| Compound | Space group | System | Theory | Remark | Result |
|---|---|---|---|---|---|
| AlMo3 | Fm-3m | - | r2SCAN | - | single-crystal elastic constant C44 111.6 GPa; Poisson's ratio (Voigt–Reuss–Hill average) 0.363; polycrystalline longitudinal elastic wave velocity v_l 6.123 km/s; polycrystalline transverse sound velocity 2.836 km/s; Debye temperature from elastic constants 382.7 K |
| In4Al3NSb6 | R3m, no. 160 | - | PET-OMat-S (machine-learned potential) | - | single-crystal elastic constant C44 17.42 GPa; Poisson's ratio (Voigt–Reuss–Hill average) 0.389 |
| RePd5Sn | P4/mmm, no. 123 | - | PET-OMat-S (machine-learned potential) | - | single-crystal elastic constant C44 65.82 GPa; Poisson's ratio (Voigt–Reuss–Hill average) 0.333; polycrystalline longitudinal elastic wave velocity v_l 4.419 km/s; polycrystalline transverse sound velocity 2.209 km/s; Debye temperature from elastic constants 287.1 K |
| Mn2Co3Sn | P-3m1, no. 164 | - | MACE-MPA-0 (machine-learned potential) | - | single-crystal elastic constant C44 74.29 GPa; Poisson's ratio (Voigt–Reuss–Hill average) 0.287; polycrystalline longitudinal elastic wave velocity v_l 5.685 km/s; polycrystalline transverse sound velocity 3.107 km/s; Debye temperature from elastic constants 439.5 K |
| BaNbSbO6 | P312, no. 149 | - | PET-OMAD-S (machine-learned potential) | - | single-crystal elastic constant C44 34.29 GPa; Poisson's ratio (Voigt–Reuss–Hill average) 0.307; polycrystalline longitudinal elastic wave velocity v_l 5.144 km/s; polycrystalline transverse sound velocity 2.715 km/s; Debye temperature from elastic constants 360.5 K |
| LiCr2IO6 | R3, no. 146 | - | PET-OMat-S (machine-learned potential) | - | single-crystal elastic constant C44 63.95 GPa; Poisson's ratio (Voigt–Reuss–Hill average) 0.279; polycrystalline longitudinal elastic wave velocity v_l 6.174 km/s; polycrystalline transverse sound velocity 3.418 km/s; Debye temperature from elastic constants 504.9 K |
| Li2SiSO6 | R3, no. 146 | - | PET-OMat-S (machine-learned potential) | - | single-crystal elastic constant C44 20.76 GPa; Poisson's ratio (Voigt–Reuss–Hill average) 0.257 |
| BeAg2PbSe4 | I-4, no. 82 | - | MACE-MPA-0 (machine-learned potential) | - | single-crystal elastic constant C44 15.44 GPa; Poisson's ratio (Voigt–Reuss–Hill average) 0.386; polycrystalline longitudinal elastic wave velocity v_l 3.266 km/s; polycrystalline transverse sound velocity 1.406 km/s; Debye temperature from elastic constants 160.2 K |
| Mg3SSe2 | P3m1, no. 156 | - | PET-OMAD-S (machine-learned potential) | - | single-crystal elastic constant C44 11.81 GPa; Poisson's ratio (Voigt–Reuss–Hill average) 0.379; polycrystalline longitudinal elastic wave velocity v_l 4.727 km/s; polycrystalline transverse sound velocity 2.085 km/s; Debye temperature from elastic constants 239.9 K |
| 2H-Si0.5Ge0.5 | - | - | GFN1-xTB (tight binding) | - | single-crystal elastic constant C44 29.89 GPa; Poisson's ratio (Voigt–Reuss–Hill average) 0.284; empirical Vickers hardness estimate 5.757 GPa; polycrystalline longitudinal elastic wave velocity v_l 5.918 km/s; polycrystalline transverse sound velocity 3.249 km/s; Debye temperature from elastic constants 378.4 K |
| NbRuIr2 | P4/mmm | - | optB88-vdW | doubtful: differences from other cells or methods may come from unequal k-meshes, smearings or other settings | single-crystal elastic constant C44 225.9 GPa |
| Nb2AlN | P63/mmc, no. 194 | - | PET-OMat-S (machine-learned potential) | - | single-crystal elastic constant C44 136.0 GPa; Poisson's ratio (Voigt–Reuss–Hill average) 0.310; polycrystalline longitudinal elastic wave velocity v_l 6.612 km/s; polycrystalline transverse sound velocity 3.467 km/s; Debye temperature from elastic constants 476.1 K |
| LuSiO | R-3m, no. 166 | - | MACE-MPA-0 (machine-learned potential) | - | single-crystal elastic constant C44 85.11 GPa; Poisson's ratio (Voigt–Reuss–Hill average) 0.255; polycrystalline longitudinal elastic wave velocity v_l 5.684 km/s; polycrystalline transverse sound velocity 3.260 km/s; Debye temperature from elastic constants 426.6 K |
| ScAu2O4 | I41/a, no. 88 | - | MACE-MPA-0 (machine-learned potential) | - | single-crystal elastic constant C44 32.00 GPa; Poisson's ratio (Voigt–Reuss–Hill average) 0.361; polycrystalline longitudinal elastic wave velocity v_l 4.398 km/s; polycrystalline transverse sound velocity 2.053 km/s; Debye temperature from elastic constants 299.2 K |
| Sn2GePb | P-6m2 | - | PET-OMAD-S (machine-learned potential) | - | single-crystal elastic constant C44 14.19 GPa; Poisson's ratio (Voigt–Reuss–Hill average) 0.325; polycrystalline longitudinal elastic wave velocity v_l 3.070 km/s; polycrystalline transverse sound velocity 1.563 km/s; Debye temperature from elastic constants 162.4 K |
| IrPd | I41/amd | - | SevenNet-0 (machine-learned potential) | - | single-crystal elastic constant C44 104.2 GPa; Poisson's ratio (Voigt–Reuss–Hill average) 0.395; polycrystalline longitudinal elastic wave velocity v_l 4.217 km/s; polycrystalline transverse sound velocity 1.758 km/s; Debye temperature from elastic constants 241.4 K |
| Co2Pd2Pt | I4mm, no. 107 | - | PET-OMat-S (machine-learned potential) | - | single-crystal elastic constant C44 92.40 GPa; Poisson's ratio (Voigt–Reuss–Hill average) 0.323; polycrystalline longitudinal elastic wave velocity v_l 4.714 km/s; polycrystalline transverse sound velocity 2.409 km/s; Debye temperature from elastic constants 336.0 K |
| CsKOsO4 | I-4, no. 82 | in the unit cell of CsRbOsO4 | MACE-MPA-0 (machine-learned potential) | - | single-crystal elastic constant C44 2.47 GPa; Poisson's ratio (Voigt–Reuss–Hill average) 0.387; polycrystalline longitudinal elastic wave velocity v_l 2.324 km/s; polycrystalline transverse sound velocity 0.997 km/s; Debye temperature from elastic constants 110.8 K |
| ordered Ga0.75Al0.25As0.625Sb0.375 | R3m, no. 160 | - | PET-OMAD-S (machine-learned potential) | - | single-crystal elastic constant C44 30.19 GPa; Poisson's ratio (Voigt–Reuss–Hill average) 0.257; empirical Vickers hardness estimate 4.939 GPa; polycrystalline longitudinal elastic wave velocity v_l 4.459 km/s; polycrystalline transverse sound velocity 2.550 km/s; Debye temperature from elastic constants 288.4 K |
| Ni3PdPt4Pb4 | I4mm, no. 107 | - | PET-OMat-S (machine-learned potential) | - | single-crystal elastic constant C44 33.36 GPa; Poisson's ratio (Voigt–Reuss–Hill average) 0.398; polycrystalline longitudinal elastic wave velocity v_l 3.119 km/s; polycrystalline transverse sound velocity 1.285 km/s; Debye temperature from elastic constants 164.4 K |
| Ce2Pt4ZnAl3 | P-4m2, no. 115 | - | PET-OMat-S (machine-learned potential) | - | single-crystal elastic constant C44 42.95 GPa; Poisson's ratio (Voigt–Reuss–Hill average) 0.422; polycrystalline longitudinal elastic wave velocity v_l 3.545 km/s; polycrystalline transverse sound velocity 1.304 km/s; Debye temperature from elastic constants 165.2 K |
| TiNiAl | P63/mmc, no. 194 | in the unit cell of TiPdAl | PET-OMat-S (machine-learned potential) | - | single-crystal elastic constant C44 21.62 GPa; Poisson's ratio (Voigt–Reuss–Hill average) 0.328; polycrystalline longitudinal elastic wave velocity v_l 5.078 km/s; polycrystalline transverse sound velocity 2.569 km/s; Debye temperature from elastic constants 344.2 K |
| Ni2Cu5 | R-3m, no. 166 | - | EAM (force field) | - | single-crystal elastic constant C44 50.56 GPa; Poisson's ratio (Voigt–Reuss–Hill average) 0.310; polycrystalline longitudinal elastic wave velocity v_l 4.963 km/s; polycrystalline transverse sound velocity 2.604 km/s; Debye temperature from elastic constants 383.6 K |
| Ti4FeNi3 | P4/mmm | - | SevenNet-0 (machine-learned potential) | - | single-crystal elastic constant C44 31.52 GPa; Poisson's ratio (Voigt–Reuss–Hill average) 0.426; polycrystalline longitudinal elastic wave velocity v_l 5.794 km/s; polycrystalline transverse sound velocity 2.081 km/s; Debye temperature from elastic constants 296.1 K |